Calculated properties

According to DFT-r2SCAN, a monolayer of NbOI2-structured NbOClBr with its Cl above and its Br below (paraelectric reference structure, own optimized lattice constants) (remark: not checked against measurements) has an energy relative to the polar form of 24.81 meV per 8-atom cell.

At the DFT (LDA) level, a single layer of NbOI2-type NbOF2 (paraelectric reference structure, own optimized lattice constants) (remark: not checked against measurements; rough, as the gap is nearly or fully closed; it has no polar well) shows an energy relative to the polar form of 0.0 meV per 8-atom cell.